Calculated properties

amorphous InGaZnO<sub>4</sub> quenched at 270 K/ps, In atom (bonded to 5 O; 3.47 Å from the defect) at an O vacancy holding one H (charge +1; as H on metal; the missing O was bonded to 2 In and 2 Zn; nearest metals Zn at 2.0 Å, Zn at 2.0 Å, In at 2.1 Å, Zn at 3.2 Å and Ga at 3.3 Å) / r²SCAN (remark: such values missed their lab check, which had only other elements; a learned potential made the glass; includes a lasting rearrangement of the glass) / C_Q(¹¹⁵In): -262 MHz / EFG asymmetry parameter η: 0.27
amorphous multicomponent oxide with In, Ga and Zn cations in a mole ratio of 4:2:3, In atom (bonded to 6 O at 2.09 to 2.25 Å) (the higher in coupling of 2 such), quenched, defect-free, sample ID 2 / r2SCAN with semicore states (remark: such values missed their lab check, which had only other elements; a learned potential made the glass; the sign means little, as η is near 1) / C_Q(¹¹⁵In): 235 MHz
amorphous multicomponent oxide with In, Ga and Zn cations in a mole ratio of 10:1:1, In atom (bonded to 7 O at 2.07 to 2.57 Å), quenched, defect-free, sample ID 1 / LAK on r2SCAN geometries (remark: such values missed their lab check, which had only other elements; a learned potential made the glass) / C_Q(¹¹⁵In): -358 MHz